Computed values

* rhombohedral LaAlO3 [R-3c, no. 167], complex of a H interstitial defect and a H interstitial defect (H_i–H_i): HSE06 metastable (+/2+) double donor level above the valence band 4.82 eV, metastable (+/2+) double donor level below the conduction band 0.65 eV, metastable (0/+) donor level above the valence band 1.92 eV, metastable (0/+) donor level below the conduction band 3.55 eV